MS2 run on fcc tantalum metal (remark: doubtful: it includes the strain energy of another functional's geometry) finished: energy relative to the P42/mnm structure = 262.4 meV/atom
DFT-LDA run on VS2 (Pbcn) (remark: doubtful: it includes the strain energy of another functional's geometry) finished: energy relative to the P42/mnm structure = -66.46 meV/atom
PBE+D3 run on cubic beryllia (#225) (remark: doubtful: it includes the strain energy of another functional's geometry) finished: energy relative to the P42/mnm structure = 272.0 meV/atom
DFT-LDA run on wurtzite ZnO (P63mc) (remark: doubtful: it includes the strain energy of another functional's geometry) finished: energy relative to the P42/mnm structure = -37.21 meV/atom
LDA (VWN) run on CrBr2 (C2/m) (remark: not the ground state; doubtful: it includes the strain energy of another functional's geometry) finished: energy relative to the P42/mnm structure = 26.23 meV/atom
DFT (PBE) run on wurtzite magnesia (remark: doubtful: it includes the strain energy of another functional's geometry) finished: energy relative to the P42/mnm structure = -19.88 meV/atom